Compound; Space group; Method; Result
Pr2Zn5Sn; Cmcm, no. 63; r²SCAN; "unscreened plasma energy of free electrons 2.93 eV; least unscreened plasma energy over polarisations 1.98 eV; lowest plasmon 13.14 eV; plasmonic quality −ε1/ε2 at 633 nm 0.03; sunlight absorbed by an opaque piece 44 %; daylight through a 10 nm film 25 %"
C16H14N4O2S; P-1, no. 2; r²SCAN+rVV10; distance to the next valence band 0.29 eV